Compound & Space group & Theory & Result & experiment \\
\hline
ZrTi3Mn6Co2 intermetallic & P3m1 & r²SCAN & volumetric mass density 6.41 g/cc; formation energy with respect to competing phases 47 meV/atom; cohesive energy of the solid 4.23 eV/atom; density of states at the Fermi level 0.56 per eV per atom & - \\
CuCdSi3As5 & P63/mmc & r2SCAN+rVV10 & magnetic moment per atom 0.0 μB/atom & - \\
Hg4Te3S & P-43m & r2SCAN+rVV10 & ΔEf -0.1 eV/atom & - \\
Co4Pd6Pt4Zn intermetallic & I4/mmm & GGA-PBEsol & bulk modulus K 226 GPa & - \\
lithium calcium nickel oxide (LiCa6Ni3O12) & P1 & r²SCAN & shear modulus 59 GPa; Young's modulus 152 GPa & - \\
manganese palladium sulfide (Mn2Pd3S6) & Im-3m & r²SCAN & largest atomic magnetic moment 3.83 Bohr magnetons; saturation magnetization 0.40 T; absolute value of the spin polarization at EF 97 %; energy of the lowest non-ferromagnetic order relative to the ferromagnetic state 127.3 meV per magnetic atom & - \\
CaCrO3 & Pnma & r2SCAN+U & magnetic moment per atom 0.0 μB/atom & - \\
cadmium gold sulfide (CdAuS2) & Cmmm & r²SCAN & magnetic moment per atom 0.0 μB/atom & - \\
bismuth oxide (Bi2O3) & P-421c & r²SCAN & volumetric mass density 8.91 g/cc; formation energy with respect to competing phases 8 meV/atom; cohesive energy of the solid 3.89 eV/atom & density 9.14 g/cm³ (β, tetragonal); Bi2O3 (P21/c): cohesive energy 3.61 eV per atom (heats of formation) \\
GaSiO2(BO3) & P21/c & r²SCAN & volumetric mass density 3.04 g/cc; formation energy with respect to competing phases 79 meV/atom; cohesive energy of the solid 6.01 eV/atom & - \\
CaC2As2 & P-1 & r²SCAN & formation energy with respect to competing phases 71 meV/atom; density of states at the Fermi level 0.15 per eV per atom & - \\
tantalum palladium germanide (TaPd2Ge3) & Pnma & r²SCAN & V/N 17 Å^3/atom & - \\